1. Na₂PdCl₆ (R3̄, rhombohedral), two-dimensional crystal, 1 layer: r2SCAN+D3(BJ) calculated smallest direct gap 2.115 eV